At the DFT-PBEsol level, FePtNi (P-6m2, hexagonal) shows a ΔE_f of -0.10 eV atom⁻¹.

According to DFT-PBEsol, Co2ZrSiGe (Cmme, orthorhombic) (2/2 superlattice) has a ΔE_f of -0.72 eV atom⁻¹.

According to DFT (LDA), RbHSO3 (P-1) (remark: doubtful: it includes the strain energy of another functional's geometry) has a ΔE_f of -1.77 eV atom⁻¹.

At the BLYP level, Ni2Sn3 (P-3m1) (remark: doubtful: it includes the strain energy of another functional's geometry) shows a ΔE_f of 0.12 eV atom⁻¹.

At the DFT (LDA) level, Mo2IrPt5 (Amm2, orthorhombic) (remark: doubtful: it includes the strain energy of another functional's geometry) shows a ΔE_f of -0.24 eV atom⁻¹.

At the PET-OMAD-S (machine-learned potential) level, CuIrAl4 (P4/mmm, tetragonal) (1/1 superlattice) shows a ΔE_f of -0.40 eV atom⁻¹.

At the DFT-HSE06 level, Ti2TaNb (Pmm2) (1 + 1 superlattice) (remark: doubtful: it includes the strain energy of another functional's geometry) shows a ΔE_f of 0.08 eV atom⁻¹.

At the r²SCAN+D3(BJ) level, CsKCAs2 (Cm, monoclinic) (1/1 superlattice) shows a ΔE_f of -0.11 eV atom⁻¹.

According to PET-OMat-S (machine-learned potential), Hf2TaWSi2 (Pmn21) (2 + 2 superlattice) has a ΔE_f of -0.66 eV atom⁻¹.

At the SOGGA level, PtRhCo8 (P21/m, monoclinic) (2/2 superlattice) (remark: doubtful: it includes the strain energy of another functional's geometry) shows a ΔE_f of 0.02 eV atom⁻¹.

At the PET-MAD-S 1.6 (machine-learned potential) level, BaSrCu2Ge4 (Amm2, orthorhombic) (1/1 superlattice) shows a ΔE_f of -0.46 eV atom⁻¹.

According to DFT-HSE06, La2FeRuGe2 (P-4m2, tetragonal) (1/1 superlattice) has a ΔE_f of -0.46 eV atom⁻¹.